First-principles data

Within LDA on r2SCAN+rVV10 geometries, a freestanding (001)-oriented HfO₂ thin film 6 cation layers thick, cut from the ferroelectric orthorhombic Pca2_1 phase (c-axis polarization, 1×2 cell (52 Å²) containing 1 O vacancy and 1 Mg in place of Hf, the dopants in the outermost cation plane on the P− side, with 2 OH⁻ adsorbed on P+ and 2 H⁺ on P−) (remark: the same calculation in r2SCAN+rVV10 missed its lab check; the doped film is only metastable with the dopants in the middle; includes a lasting rearrangement of the host with the dopants in the middle; includes a rearrangement of a face with the dopants in the middle) is found to have a segregation energy relative to the film centre, negative if favourable of -0.839 eV per Mg.
Within r2SCAN+rVV10, a free-standing (101) film of 6 cation layers cut from tetragonal (P42/nmc) Hf0.5Zr0.5O2 (indexed on a 3.6 × 3.6 × 5.2 Å cell, Hf and Zr in alternate planes, bare, doped with 1 Mg for Hf and 1 O vacancy per 45 Å² cell, dopants in the outermost cation layer) (remark: this method missed its lab check; the doped film is only metastable; includes the doped film's leaving its phase with the dopants in the middle) is found to have a segregation energy relative to the film centre, negative if favourable of -0.229 eV per Mg.